ωB97M-V/SMD//B3LYP-D4 gives the second intermediate in the aqueous cleavage of the Zn-O bond of Zn(OH)(H2O)2-OGa(OH)2(H2O) (a cluster model of an oxide of In, Ga, Zn or Sn, such as IGZO or ITO) by oxalic acid (3 further explicit waters, etchant at 1 mol/L, a path on which the metal first binds the new group; at this point: with the bond whole and a new group other than water on the metal) a Zn-O Wiberg bond order (bond to the leaving group) of 0.12.